Compound; Symmetry; System; Method; Total magnetic moment per atom [μ_B/atom]
Ni4Au3; I4/mmm; (100) surface, 5.5 Å film; vdW-DF2; 0.4